* SnSi2C3 [P6_3mc, hexagonal]: LDA (remark: doubtful: it includes the strain energy of another functional's geometry) formation energy 0.23 eV/atom
* lithium silver gold iodide (LiAgAu2I8) [P-1, triclinic]: PBE+D3(BJ) formation energy -0.55 eV/atom